Compound	Space group	Theory	E_form [eV/atom]
spinel Rh2MgO4	-	DFT (LDA)	-1.56
CSi3	R3m	DFT (PBEsol)	0.26